We ran DFT (LDA) on CoNi3Si8 (space group Imma, no. 74) (remark: doubtful) and found that its average DOS within approximately ±0.4 eV of the Fermi level is 0.177 states/eV per atom.
We ran revTPSS on CrFePtNi (space group Pmm2, no. 25) and found that its average DOS within approximately ±0.4 eV of the Fermi level is 0.881 states/eV per atom and its highest spin moment of any atom is 2.822 μB.
When Mo3NbS8 (space group P-6m2, no. 187) is calculated with r2SCAN+D3(BJ), the average DOS within approximately ±0.4 eV of the Fermi level is 0.194 states/eV per atom.
We ran DFT (PBEsol) on Fe3N4 (space group Fd-3m, no. 227) and found that its average DOS within approximately ±0.4 eV of the Fermi level is 0.700 states/eV per atom, its spin polarization around the Fermi energy is -27.02 %, its highest spin moment of any atom is 1.404 μB, its Hill shear modulus is 103.9 GPa, its Hill-averaged Young's modulus is 279.3 GPa and its elastic modulus C11 is 441.0 GPa.
When Th3Tl5 (space group Cmcm) (+1% biaxial strain in the (001) plane) is calculated with DFT (r2SCAN), the average DOS within approximately ±0.4 eV of the Fermi level is 0.555 states/eV per atom, the E(ε) − E(0) is 2.144 meV atom⁻¹ and the mean in-plane stress (negative in compression) is 1.199 GPa.
When Be12V (space group I4/mmm, no. 139) (+1% biaxial strain in the (001) plane) is calculated with DFT (LDA), the average DOS within approximately ±0.4 eV of the Fermi level is 0.246 states/eV per atom and the highest spin moment of any atom is 0.007 μB.
We ran revTPSS on TiW2MoS8 (space group P3m1, no. 156) (+3% uniaxial strain along [11-20]) and found that its average DOS within approximately ±0.4 eV of the Fermi level is 0.133 states/eV per atom.
We ran DFT (PBE) on Hf4Co7Ge6 (space group Im-3m, no. 229) (+1.2% biaxial strain in the (110) plane) (remark: doubtful: the average over energy may be far from the value at the Fermi level itself, and can even change the other way) and found that its average DOS within approximately ±0.4 eV of the Fermi level is 0.460 states/eV per atom.
When IrPtCu9Al (space group Imm2) (-4.5% biaxial strain in the (001) plane) is calculated with PW91, the average DOS within approximately ±0.4 eV of the Fermi level is 0.383 states/eV per atom.
We ran DFT (PBE) on CrMoN2 (space group P-3m1, no. 164) (P-3m1 order with 12% unlike pairs) and found that its average DOS within approximately ±0.4 eV of the Fermi level is 0.596 states/eV per atom.
We ran vdW-DF-cx on WSe3 (space group P6/mmm) and found that its average DOS within approximately ±0.4 eV of the Fermi level is 0.742 states/eV per atom.
We ran PW91 on Fe3CoPt3Ni5 (space group Pmm2, no. 25) (+3% biaxial strain in the (001) plane) and found that its average DOS within approximately ±0.4 eV of the Fermi level is 0.886 states/eV per atom, its spin polarization around the Fermi energy is -53.76 % and its highest spin moment of any atom is 2.998 μB.
When Ti8CN3 (space group C222, no. 21) is calculated with DFT (LDA), the average DOS within approximately ±0.4 eV of the Fermi level is 0.504 states/eV per atom.
We ran DFT (LDA) on Y5Sb3 (space group P63/mcm, no. 193) (+2% uniaxial strain along [1-100]) and found that its average DOS within approximately ±0.4 eV of the Fermi level is 0.775 states/eV per atom.
We ran PBE+D3(BJ) on TaTe2 (space group Pa-3, no. 205) and found that its average DOS within approximately ±0.4 eV of the Fermi level is 1.191 states/eV per atom and its relative energy E_rel (reference: C2/m structure) is 435.8 meV atom⁻¹.
We ran DFT (r2SCAN) on Re2Mo2S3Te5 (space group Pm, no. 6) and found that its average DOS within approximately ±0.4 eV of the Fermi level is 0.175 states/eV per atom.